Simulation summary

PBEsol predicts that Fe_Co (site 1 of 2) in Co3 Ni1 Si8 (P4/mmm, No. 123) (site fraction 1/12) has an average DOS within approximately ±0.4 eV of the Fermi level of 0.316 states/eV per atom. r2SCAN predicts that Fe_Mn (site 2 of 4) in As3 Mn4 P1 (Pm, No. 6) (site fraction 1/16) has an average DOS within approximately ±0.4 eV of the Fermi level of 0.440 states/eV per atom, a spin polarisation near the Fermi level of 4.95 %, a total spin moment per cell of 56.68 Bohr magnetons and a largest single-site spin moment (m_max) of 3.810 Bohr magnetons. PBEsol predicts that Ca2 Ir1 Pt1 Sn4 (Amm2, No. 38) has an average DOS within approximately ±0.4 eV of the Fermi level of 0.350 states/eV per atom, a VRH shear modulus G of 37.61 GPa, a polycrystalline Young's modulus (Hill) of 97.27 GPa, a highest Gamma-point phonon wavenumber of the calculated cell of 197.8 cm⁻¹, a νH of 0.293 and an aggregate compressional wave velocity VP of 3.812 km/s. PBEsol gives Bi_Si in As2 La4 Se1 Si1 (P2/m, No. 10) (site fraction 1/4) (remark: doubtful: the average over energy may be far from the value at the Fermi level itself, and can even change the other way) an average DOS within approximately ±0.4 eV of the Fermi level of 0.286 states/eV per atom. HSE06 gives Ge1 Pb4 Si3 Sr4 (Pm, No. 6) an average DOS within approximately ±0.4 eV of the Fermi level of 0.391 states/eV per atom. r2SCAN predicts that Sn5Si2Ge7 (R3m) has an average DOS within approximately ±0.4 eV of the Fermi level of 0.070 states/eV per atom. r2SCAN predicts that Cu_Ir (site 1 of 3) in Ge3 Ir4 La2 Ti1 (C222, No. 21) (site fraction 1/12) has an average DOS within approximately ±0.4 eV of the Fermi level of 0.664 states/eV per atom. LDA predicts that V_Ba[0] in Ag1 Ba1 Si1 (Immm, No. 71) (24 atoms/cell) has an average DOS within approximately ±0.4 eV of the Fermi level of 0.595 states/eV per atom. r2SCAN predicts that Ag2 In2 Pd1 Sc1 (I4/mmm, No. 139) has an average DOS within approximately ±0.4 eV of the Fermi level of 0.276 states/eV per atom and a mixing enthalpy with respect to P4/mmm In2ScPd3 and P4/mmm In2ScAg3 of -16.29 meV/atom. r²SCAN+D3(BJ) predicts that Nb2 S1 Se2 Sn2 Te5 (Cm, No. 8) has an average DOS within approximately ±0.4 eV of the Fermi level of 0.361 states/eV per atom. HSE06 gives Al6 Cu1 Ta1 (P4/mmm, No. 123) an average DOS within approximately ±0.4 eV of the Fermi level of 0.421 states/eV per atom. optB88-vdW gives Ti2As (Pnma) an average DOS within approximately ±0.4 eV of the Fermi level of 0.862 states/eV per atom. r²SCAN+SOC predicts that Al_Zn in Rh1 Y6 Zn1 (C2/m, No. 12) (site fraction 1/4) has an average DOS within approximately ±0.4 eV of the Fermi level of 1.155 states/eV per atom. HSE06 gives La_i[0] in La5 Sn1 Zn2 (I4/mcm, No. 140) (32 atoms/cell) an average DOS within approximately ±0.4 eV of the Fermi level of 0.740 states/eV per atom. v2-sregTM gives ZrCr5MoP4 (Amm2) an average DOS within approximately ±0.4 eV of the Fermi level of 0.763 states/eV per atom, a spin polarisation near the Fermi level of 23.42 % and a largest single-site spin moment (m_max) of 1.620 Bohr magnetons. MS0 predicts that As substituting for Ge in Pt4GeSi (P4/mmm) (1 in 4) has an average DOS within approximately ±0.4 eV of the Fermi level of 0.266 states/eV per atom. r²SCAN-L gives V_Si[0] (5-fold site) in Ca2 Pt4 Sc1 Si3 (C222, No. 21) (30 atoms/cell) an average DOS within approximately ±0.4 eV of the Fermi level of 0.530 states/eV per atom. HSE06 predicts that Ta substituting for Cu in L12 AuCu3 (Pm-3m) (1 in 24) has an average DOS within approximately ±0.4 eV of the Fermi level of 0.297 states/eV per atom. BEEF-vdW predicts that Nb substituting for Ti in Ti3Ag3S8 (R-3m) (1 in 6) has an average DOS within approximately ±0.4 eV of the Fermi level of 0.371 states/eV per atom. r2SCAN gives Au_Ta in D022 tantalum trialuminide (site fraction 1/9) an average DOS within approximately ±0.4 eV of the Fermi level of 0.205 states/eV per atom. HSE06 gives F_C (next to 2 Hf and 4 Ta) in tetratantalum hafnium pentacarbide (HfTa4C5) (I4/m, No. 87) (site fraction 1/15) an average DOS within approximately ±0.4 eV of the Fermi level of 0.275 states/eV per atom. AM05 gives a neutral C vacancy (next to 6 Ti) in Ti3WAl2C2 (P3m1) (32-atom cell) an average DOS within approximately ±0.4 eV of the Fermi level of 0.489 states/eV per atom. r²SCAN+SOC gives Ga_Zn[0] (4-fold site) in Ca2 Ga4 Si1 Zn3 (P-4m2, No. 115) (30 atoms/cell) an average DOS within approximately ±0.4 eV of the Fermi level of 0.224 states/eV per atom. r2SCAN predicts that V_Ga[0] (site 1 of 2) in Al2 Ba1 Ga2 Sr1 (P4mm, No. 99) (24 atoms/cell) has an average DOS within approximately ±0.4 eV of the Fermi level of 0.413 states/eV per atom. HISS predicts that Ca_Y[0] (site 1 of 2) in Ca2 S6 Y3 (C2/m, No. 12) (33 atoms/cell) has an average DOS within approximately ±0.4 eV of the Fermi level of 0.173 states/eV per atom. HSE06+D3(BJ) gives H_i[0] in Pt4 S1 Se7 (P3m1, No. 156) (36 atoms/cell) an average DOS within approximately ±0.4 eV of the Fermi level of 0.116 states/eV per atom. r²SCAN+SOC predicts that Sb_Ti in O5 Ti4 (I4/m, No. 87) (site fraction 1/16) has an average DOS within approximately ±0.4 eV of the Fermi level of 0.423 states/eV per atom. HSE06 predicts that I_Te in Sn1 Te2 Y3 (Immm, No. 71) (25% I substitution) has an average DOS within approximately ±0.4 eV of the Fermi level of 0.378 states/eV per atom. MS2 gives V_Ca[0] in Ca1 O4 Pd2 (I41/a, No. 88) (28 atoms/cell) an average DOS within approximately ±0.4 eV of the Fermi level of 0.743 states/eV per atom. PBEsol predicts that Br1 Nb24 Te7 (Pmmm, No. 47) (intermediate pair) has an average DOS within approximately ±0.4 eV of the Fermi level of 0.545 states/eV per atom. TM predicts that C1 N2 Nb3 (P-6m2, No. 187) has an average DOS within approximately ±0.4 eV of the Fermi level of 0.411 states/eV per atom. AM05 gives S_C in dititanium carbide (Ti2C) (Fd-3m, No. 227) (25% S substitution) an average DOS within approximately ±0.4 eV of the Fermi level of 0.805 states/eV per atom.